Simulation summary

When CoCdSb2S2 [Pm] is calculated with DFT (PBEsol), the formation energy is -0.24 eV per atom. We ran PW91 on B11 TiAg [P4/nmm] (-0.75% biaxial strain in the (001) plane) (remark: doubtful) and found that its mean Fermi velocity is 2.564 10⁵ m/s. When PdNiGeSi [Pm] is calculated with DFT (PBE), the density of states within about 0.2 eV of the Fermi level is 0.255 states/eV per atom. We ran PBE+D3(BJ) on trigonal Te [P3221] (+0.8% uniaxial strain along [11-20]) and found that its lowest optical phonon at the zone centre (negative if imaginary) is 80.59 cm⁻¹. When Hf₂TiNiSi₄ [Pm] is calculated with r2SCAN meta-GGA, the volume is 15.6 Å³ per atom. When PbZnSSe [Pmm2] is calculated with PET-OMat-S (machine-learned potential), the volume is 29.2 Å³ per atom. We ran DFT (PBE) on Fe6GaIn [P4/mmm] (at 10 GPa) and found that its density of states within about 0.2 eV of the Fermi level is 0.474 states/eV per atom, its spin polarisation near the Fermi level is -20.16 % and its largest spin moment on one atom is 2.355 μB. We ran DFT-LDA on TaN (tantalum nitride) [P6̄2m] (+1.5% biaxial strain in the (10-10) plane) and found that its density of states within about 0.2 eV of the Fermi level is 0.107 states/eV per atom.